Calculated properties

PET-OMat-S (machine-learned potential) run on γ′-Ni3Al (Pm-3m, cubic), under biaxial strain of +2% in the (001) plane finished: energy difference ΔE with respect to the unstrained lattice = 4.930 meV per atom, half-trace of the in-plane stress tensor (compression negative) = 3.336 GPa
DFT-PBEsol run on ZrPtAl intermetallic (P-62m, hexagonal), -3% strain along [1-100], no Poisson relaxation finished: energy difference ΔE with respect to the unstrained lattice = 12.66 meV per atom, axial stress under uniaxial loading (tensile positive) = -7.760 GPa
MACE-MPA-0 (machine-learned potential) run on BaCaMnCoO5 (I4/mmm, tetragonal), +2% strain along [001], no Poisson relaxation finished: energy difference ΔE with respect to the unstrained lattice = 2.252 meV per atom, axial stress under uniaxial loading (tensile positive) = 2.713 GPa
MACE-MPA-0 (machine-learned potential) run on zircon-type YbAsO4, +1.5% strain applied along the [001] axis finished: energy difference ΔE with respect to the unstrained lattice = 1.472 meV per atom, axial stress under uniaxial loading (tensile positive) = 2.166 GPa
PET-OMAD-S+D3(BJ) (machine-learned potential) run on AuS2Cl (C2221, orthorhombic), +1% strain applied along the [100] axis (remark: doubtful: it relaxed to a cell whose proportions differ from the given one's by over 8%) finished: energy difference ΔE with respect to the unstrained lattice = 0.768 meV per atom, axial stress under uniaxial loading (tensile positive) = 1.107 GPa
PBE0-1/3 run on antiperovskite Ba3SnO, under biaxial strain of +2.4% in the (110) plane finished: energy difference ΔE with respect to the unstrained lattice = 11.33 meV per atom, half-trace of the in-plane stress tensor (compression negative) = 2.147 GPa
DFT-HSE06 run on CsICl6 (R-3, rhombohedral), under biaxial strain of -4.5% in the (0001) plane (remark: doubtful: two programs disagree under PBEsol) finished: energy difference ΔE with respect to the unstrained lattice = 6.378 meV per atom
DFT-r2SCAN run on ordered GeSe0.5Te0.5, 2D form, ε_biax = +1.5% in plane (remark: doubtful: it relaxed to a cell whose proportions differ from the given one's by over 8%) finished: energy difference ΔE with respect to the unstrained lattice = 2.427 meV per atom, average in-plane stress σ_2D (+ tensile, − compressive) = 0.662 N/m
PET-OMat-S (machine-learned potential) run on lead strontium telluride Pb4SrTe5 (R-3m, rhombohedral), under biaxial strain of -1.6% in the (0001) plane finished: energy difference ΔE with respect to the unstrained lattice = 2.752 meV per atom, half-trace of the in-plane stress tensor (compression negative) = -0.771 GPa
MACE-MPA-0 (machine-learned potential) run on barium vanadium nickel phosphide BaVNiP2 (I-4m2, tetragonal), (001) in-plane biaxial strain of +2%, no out-of-plane cell relaxation finished: energy difference ΔE with respect to the unstrained lattice = 8.102 meV per atom, half-trace of the in-plane stress tensor (compression negative) = 3.175 GPa
PET-OMat-S (machine-learned potential) run on TiRu2Si (Fm-3m), +1% uniaxial strain along [110] finished: energy difference ΔE with respect to the unstrained lattice = 1.287 meV per atom, axial stress under uniaxial loading (tensile positive) = 3.070 GPa
MEAM (force field) run on Fe2Pt7 (P-31m), +1% uniaxial strain along [0001] finished: energy difference ΔE with respect to the unstrained lattice = 1.066 meV per atom, axial stress under uniaxial loading (tensile positive) = 2.354 GPa